Simulation summary

formula  symmetry  theory  result
Ti₉O₄N₇  P3̄m1  DFT (r2SCAN)  ρ 4.81 g/cm³; energy above the convex hull of competing phases 62 meV per atom; cohesive energy per atom 6.65 eV atom⁻¹; total density of states (TDOS) at EF 0.40 per eV per atom
Nb7V8O28(PO4)  P1  r²SCAN+U  G 93 GPa; Young's modulus of elasticity 240 GPa